{"formula": "orthorhombic ordered Sc₀.₆In₀.₄N", "sg": "Immm, no. 71", "xc": "DFT-PBE", "remark": "doubtful", "m_e* [m₀]": 0.47}